Computed values

r2SCAN+rVV10 run on herzenbergite (tin(II) sulfide) finished: rms displacement along one axis at 298 K (Sn) = 0.122 Å, rms displacement along one axis at 298 K (S) = 0.116 Å